Sc8As3P3S (space group R-3m, No. 166) | DFT-r2SCAN | reflectance dip wavelength: 420 nm | reflectance R(λ_dip): 36 %
Ba6Si2Sb (space group Immm, No. 71) | DFT-r2SCAN | spontaneous magnetization: 0.019 T | spin polarization at the Fermi level: -8 %